Simulation summary

Formula, Symmetry, System, Method, Result
tetragonal RbF2, I4/mmm, "+3% strain along [100], no Poisson relaxation", SevenNet-l3i5 (machine-learned potential), lowest optical phonon at the zone centre (negative if imaginary) 99.98 cm⁻¹
H5NBr2, Imm2, at 2 GPa, rVV10, lowest optical phonon at the zone centre (negative if imaginary) 78.82 cm⁻¹
LaLuCu2O2Se2, P4mm, -1.6% uniaxial strain along [100], r2SCAN, lowest optical phonon at the zone centre (negative if imaginary) 48.67 cm⁻¹; mean electronic relative permittivity 7.304; long-wavelength refractive index (mean over directions) 2.703
trigonal KYTe2, P-3m1, -, SG4, lowest optical phonon at the zone centre (negative if imaginary) 81.56 cm⁻¹; mean electronic relative permittivity 6.923; long-wavelength refractive index (mean over directions) 2.631